Computed values

Zn-Ag-Sn compound ZnAg<sub>2</sub>Sn (Fm-3m)
functional: DFT (PBE)
remark: doubtful: the cell is unstable against strain in DFT
C11: 55.63 GPa
C12: 70.78 GPa
C44: -13.97 GPa

RbSbP<sub>2</sub> (Fd-3m), using the CsSbP<sub>2</sub> cell parameters
functional: DFT (r2SCAN)
electronic density of states near the Fermi level (within about 0.2 eV): 0.933 states/eV per atom